Calculated properties

| formula | case | theory | remark | result |
|---|---|---|---|---|
| amorphous RuO₂ film on Ru(0001) bearing 3.8 OH/nm² (model of the native oxide on Ru) | reaction Ru(tmm)(CO)3 → Ru(CO)3* + tmm* (Ru(tmm)(CO)3 = tricarbonyl(trimethylenemethane)ruthenium), 1.57 nm² supercell, gas pressure 10 Pa | transition-state theory on rev-vdW-DF2//r2SCAN+rVV10 | this method missed its lab check on sticking probabilities; includes a change of the surface's moments; its electronic state is in doubt; one patch of a glass that a learned potential made; the adsorbed molecule has a nearly broken bond; the product can fall back, so it assumes a further step that takes 1 s; with estimated vibrations | log10 of the site-normalized net reaction rate in s⁻¹ at 150 °C, with competing channels neglected -15.5; log10 of the site-normalized net reaction rate in s⁻¹ at 250 °C, with competing channels neglected -14.5; log10 of the site-normalized net reaction rate in s⁻¹ at 350 °C, with competing channels neglected -14.4; log10 of the site-normalized net reaction rate in s⁻¹ at 450 °C, with competing channels neglected -14.4 |
| magnesium oxide | copper on the magnesium site (CuMg), using elemental reference phases for the atomic chemical potentials | HSE | not checked against measurements | formation energy (EF = Eg/2) 4.56 eV; ground-state defect charge for EF − EV = Eg/2 0.00 e; defect formation energy ΔHD,q (q = +1, EF = EV) 3.20 eV; defect formation energy ΔHD,q (q = 0, EF = EV) 4.56 eV; defect formation energy ΔHD,q (q = -1, EF = EV) 8.39 eV |